Simulation summary

| compound | system | method | remark | segregation energy from substitutional solution in bulk silicon (negative when the solute is bound) [eV] |
|---|---|---|---|---|
| Au substituting for Si at the Σ13 (510)[001] symmetric tilt grain boundary in diamond-cubic Si | substituting on the most open Si site, charge 0, one solute atom per 1.51 nm² | r2SCAN | not checked against measurements | -0.81 |